DFT (PBEsol) run on fcc Ni finished: magnetic moment = 0.65 μB per atom; vs experiment: saturation moment per atom 0.604 μB (fcc, 0 K)
DFT (PBEsol) run on rutile VO₂ (space group P4₂/mnm), (100) surface plane, 4.6 Å slab finished: magnetic moment = 0.33 μB per atom